First-principles data

NpIn₃ in Pm3̄m; r2SCAN; net magnetic moment: 0.00 μB per atom